Simulation summary

CsCl-type IrGa (#221), neutral iridium vacancy (V$_{\mathrm{Ir}}$) | r²SCAN with the RPA's correction | Ir vacancy formation energy with RPA correction -0.20 eV